* tetragonal La9AlSn2 intermetallic in P4/mmm: DFT (r2SCAN) B0 41 GPa
* cubic copper(III) oxide in Ia-3: DFT (r2SCAN) largest local spin moment inside an integration sphere 0.71 Bohr magnetons, avg. spin splitting (VBM − 1 eV to VBM) 0.030 eV, average spin splitting in the lowest 1 eV of unoccupied states 0.032 eV, energy change from the most favourable altermagnetic order to the most favourable competing order 0.0 meV per magnetic atom